Calculated properties

RuCu (space group P-6m2)
functional: PBEsol
bulk elastic modulus: 243 GPa

ordered GaP0.5Sb0.5 (space group P-4m2)
functional: PBEsol
bulk elastic modulus: 65 GPa

CsCl-type SrCd
functional: PBEsol
bulk elastic modulus: 28 GPa

TaSiC2 (space group P3m1)
functional: PBEsol
bulk elastic modulus: 215 GPa

Pt (space group Fm-3m), under 2.5 GPa
functional: PET-OMAD-S (machine-learned potential)
bulk elastic modulus: 279 GPa
measured: Pt (fcc, Fm-3m) at ambient pressure: bulk modulus = 278.3 GPa

ordered InP0.5As0.5 (space group R-3m)
functional: PBEsol
bulk elastic modulus: 78 GPa

Mo3Ag (space group Cmmm)
functional: r2SCAN
bulk elastic modulus: 210 GPa

NbTa (space group Pm-3m)
functional: PET-OMat-S (machine-learned potential)
bulk elastic modulus: 177 GPa